Compound	Case	Functional	Remark	Quadrupole coupling C_Q of ¹⁷O [MHz]
low-density amorphous InGaZnO$_{4}$ (5.24 g/cm³)	O atom (bonded to 1 In and 2 Ga at 1.83 to 2.11 Å), quenched, defect-free, sample ID 7	HSE06 on r2SCAN geometries	such values missed their lab check; a learned potential made the glass	4.97